crystal & symmetry & case & method & decomposition energy per N2 released [eV per molecule] & first-step weight loss due to N2 release [%] \\
\hline
AlTi4N3 & P6_3/mmc, #194 & species: N2 & r2SCAN & 7.04 & 2.2 \\
HfZrN2 & R-3m & species: N2 & r2SCAN & 7.51 & 3.9 \\